At the r2SCAN+U level, a random solid solution of MgAl<sub>1.25</sub>V<sub>0.75</sub>O<sub>4</sub> (I4<sub>1</sub>/amd) shows a V/N of 9.9 Å³ per atom.
According to r2SCAN+rVV10, PbAc<sub>2</sub>Br<sub>8</sub> (C2/m) has a V/N of 34.1 Å³ per atom.
At the r2SCAN+rVV10 level, AgGeH<sub>2</sub>F<sub>8</sub> (P-1) shows a V/N of 11.5 Å³ per atom.
According to DFT (r2SCAN), a random solid solution of Dy<sub>0.75</sub>Sc<sub>0.25</sub>AlO<sub>3</sub> (Pnma) has a V/N of 9.9 Å³ per atom.
According to DFT (r2SCAN), Zr<sub>3</sub>ON (R-3) has a V/N of 14.4 Å³ per atom.
At the DFT (r2SCAN) level, Al<sub>3</sub>BN<sub>4</sub> (Cm) shows a V/N of 9.3 Å³ per atom.
According to r2SCAN+rVV10, a random solid solution of Ca<sub>1.5</sub>Sr<sub>1.5</sub>SiO (Pnma) has a V/N of 22.9 Å³ per atom.
At the DFT (r2SCAN) level, a random alloy of Nb5Se3Te (I4/m) shows a V/N of 19.8 Å³ per atom.